Computed values

## monoclinic HfO2 (space group P21/c, monoclinic), oxygen-site carbon, O site surrounded by 3 Hf atoms averaging 2.08 Å away, m_tot(q = +2) = 0 μB, m_tot(q = +1) = 1 μB, q = +2 not in its ground-state configuration
HSE06 results
remark: one charge is never the lowest (negative U); the spin is unsure; a lower electronic state was found; such barriers missed their lab check, and real ones can be far lower
classical capture barrier from the configuration-coordinate curves (electron capture at charge +2): 0.73 eV
Marcus capture barrier (electron capture at charge +2): 0.60 eV

## amorphous indium zinc oxide with an atomic In:Zn ratio of 1:1, O atom (bonded to 1 In and 3 Zn; 3.96 Å from the defect) at an O vacancy holding one H (charge -1; as H on metal; the missing O was bonded to 2 In and 1 Zn; nearest metals In at 1.9 Å, Zn at 2.1 Å, In at 2.2 Å, In at 3.2 Å and Zn at 3.6 Å)
r2SCAN results
remark: not checked against measurements; a learned potential made the glass; the structure isn't a minimum in HSE06; it may ionize in a larger cell; metals trap two of the electrons, and in HSE06 such forms are almost never as stable as charge +1; without the cell's charged background, about 0.2 eV higher per unit of positive charge; with the core hole its sign may differ
initial-state O 1s binding-energy shift (relative to its element's mean in the defect-free film): -0.31 eV
initial-state O 1s binding-energy shift (relative to the same atom without the defect): -0.13 eV

## gas-phase reaction TeMeCl → TeCl + Me
PBE0-D3(BJ) results
remark: spin-orbit coupling is treated only roughly
bond dissociation enthalpy at 298 K: 218.5 kJ/mol
reaction entropy at 298 K and 1 bar: 133 J/(mol K)

## all-amorphous Al2O3-on-In3GaZn2O8 stack, O atom (bonded to 1 Al at 1.90 Å and 2 In at 2.00 to 2.10 Å; 2.8 Å from the defect's centre; 0.6 Å into the amorphous In3GaZn2O8 from the interface) at an O vacancy with added F (charge +1; 2.6 Å into the amorphous In3GaZn2O8 from the interface) in a stack
r2SCAN ΔSCF on HSE06 geometries results
remark: atoms' shifts narrowly missed their lab check; one small model of the interface
core-level O 1s binding-energy shift (relative to the mean line inside the amorphous In3GaZn2O8 without the defect): 0.30 eV